Calculated properties

Q: What does r2SCAN on HSE06 geometries give for a N substitutional on O in zircon (ZrSiO4) (charge 0, spin 1/2, about Cs symmetry, nucleus: Zr with 7 O at 2.13 to 2.33 Å and 1 N at 2.28 Å, 2.28 Å from the atom with the most spin)?
A: The quadrupolar coupling constant of ⁹¹Zr is -22.2 MHz and the integrated spin magnetization in the atom's Voronoi volume is -0.013 electrons.

Task: estimate the harmonic transition-state theory on optB88-vdW//rev-vdW-DF2 result for CCC* → C2* + C* on Si-terminated CoSi2(111) (remark: the same calculation in rev-vdW-DF2 missed its lab check on barriers; the surface itself rearranges).
Answer: log₁₀ of the forward rate constant k_f (s⁻¹) at 200 °C 4.6, log₁₀ of the forward rate constant k_f (s⁻¹) at 300 °C 6.1, log₁₀ of the forward rate constant k_f (s⁻¹) at 400 °C 7.2 and log10 of the reverse rate constant in s⁻¹ at 300 °C, per site at unit coverages 9.4

Task: estimate the r2SCAN ΔSCF result for amorphous In-Zn oxide (In:Zn = 1:1) (defect-free) (remark: such values missed their lab check; a learned potential made the glass).
Answer: change in the mean binding-energy difference O 1s less Zn 2p (relative to crystalline ZnO, highest of 4 quenched samples) -0.45 eV and 1σ scatter of the shift in mean BE(O 1s) − mean BE(Zn 2p) over 4 quenched structures 0.06 eV

Task: estimate the rev-vdW-DF2 result for an AbA BcB-stacked WS2 bilayer at 0° twist (compressed along the stacking direction at 2 GPa, stacking written bottom first, anions in caps) (remark: not checked against measurements; sensitive to the choice of valence shells).
Answer: interlayer distance between facing atomic planes 2.854 Å

Q: What does RPBE give for Co diffusion in the Σ9 symmetric tilt grain boundary of fcc Cu with (221) boundary plane and [1-10] tilt axis (remark: the same calculation in r2SCAN missed its lab check)?
A: The segregation energy relative to the most stable site in bulk Cu (negative = favourable) is -0.01 eV.

Task: estimate the ωB97X-D3(BJ) result for gaseous NHBr⁻ (triplet, in loosely held pieces, anion of: bromohydridonitrogen).
Answer: distance between N and H 1.050 Å, distance between N and Br 3.490 Å and Br–N–H angle 0 degrees

Q: What does RPBE//r2SCAN+rVV10 give for the reaction GaCl(g) → GaCl* (adsorption of a growth species) on clean Si(001)-2×1, with its top layer of As (2.36 nm² cell) (remark: not checked against measurements)?
A: The energy of adsorption (negative when energetically favourable) is 0.11 eV.

Task: estimate the rev-vdW-DF2 result for Ni(PF3) on the Si-terminated (111) surface of NiSi2.
Answer: Bader charge on the adsorbate (net) -0.21 e, ΔWF on adsorption, 1.15 nm² per adsorbate 0.15 eV and wavenumber of the stiffest harmonic adsorbate mode 827 1/cm

Q: What does ωB97M-V/C-PCM//B3LYP-D4 with no outer waters and a literature proton hydration energy give for the aqueous half-reaction [Ce(HO2)(H2O)7]³⁺ + e⁻ ⇌ [Ce(HO2)(H2O)6]²⁺ + H2O (ligand, in any protonation state: peroxide) (remark: the same calculation in ωB97M-V/SMD missed its lab check)?
A: The E°_red (vs. SHE) is 2.23 V.

Q: What does PBEsol on HSE06 geometries give for a Cu substitutional on Ti in anatase titanium dioxide (charge -2, spin 1/2, about C2v symmetry, nucleus: Ti with 6 O at 1.86 to 2.01 Å, 3.71 Å from the atom with the most spin, mean of 2 alike) (remark: not checked against measurements)?
A: The quadrupole coupling constant eQV_zz/h for titanium-47 is -13.3 MHz.

Q: What does HSE06 on r2SCAN+rVV10 geometries give for Ba-doped monoclinic ZrO2 (P21/c) with Ba on 3.12% of cation sites and charge-compensating vacancies on 1.56% of O sites (coherent with the (001) plane of the polar phase at +3% biaxial strain, in its own most stable orientation, one SQS supercell (Zr31BaO63)) (remark: not checked against measurements)?
A: The theoretical energy gap (counting any defect levels) is 5.22 eV.

Task: estimate the ωB97M-V//ωB97X-D3(BJ) result for gaseous RuI4 (name: ruthenium tetraiodide).
Answer: Ru 4d weight in the hole orbital created by vertical ionization 52 %, I 5p weight in the hole orbital created by vertical ionization 47 % and r_rms of the orbital vacated on vertical ionisation 2.1 Å

Task: estimate the LAK on r2SCAN geometries result for zinc-blende SiC (3C, F-43m) containing 7.6×10²⁰ Sb atoms/cm³ in place of 1.56% of the Si atoms (periodic dopants in charge state q = 0, undoped lattice parameters from r2SCAN, w/o SOC) (remark: not checked against measurements).
Answer: penetration of the Fermi level into the rigid conduction band of the undoped host filled with as many electrons 0.410 eV and g(E_F) of the undoped host in the rigid-band model at equal electron concentration 3e+21 per eV per cm³

Q: What does PBE0-D3(BJ)/SMD//B3LYP-D4 give for aqueous-phase Si–N bond breaking by H3PO4 in silicon nitride modeled by the Si(NH2)F2-N(SiH3)2 cluster (associative attack at 1 molar etchant, with 3 more water molecules included explicitly) (remark: this method missed its lab check; ωB97M-V's Si-N barriers are far below those from measured etch rates)?
A: The activation free energy at 25 °C (largest rise from the reactants or any earlier minimum) is 37.6 kJ/mol and the decadic logarithm of the Eyring–Polanyi rate per bond in s⁻¹ at 25 °C with etchant at 1 mol dm⁻³ is 6.2.

Q: What does r2SCAN+rVV10 give for a vacuum-separated HfO2 (111) slab containing 5 cation planes and constructed from the nonpolar orthorhombic structure (space group Pbcn) (ε_∥ = -3% (biaxial), both faces clean, (hkl) in the 4.9 × 5.7 × 5.2 Å setting) (remark: not checked against measurements; the film left that phase as it relaxed, and what it became depends on the search)?
A: The cation Bader charge averaged over cation layer 1 on both sides (layer 1 = outermost) is 2.63 e, the cation Bader charge averaged over cation layer 2 on both sides (layer 1 = outermost) is 2.66 e and the cation Bader charge averaged over cation layer 3 on both sides (layer 1 = outermost) is 2.66 e.

Q: What does r2SCAN meta-GGA give for Re on Zr's site in monoclinic ZrO2 (space group P21/c) (net spin 2 μB at charge -1 and 1 μB at charge -2, in a metastable form at charge -2) (remark: one charge is never the lowest (negative U); one charge would lose its carrier to a band; such energies were too low in their lab check)?
A: The vertical photoionization energy for electron emission from charge state -2 is 1.28 eV.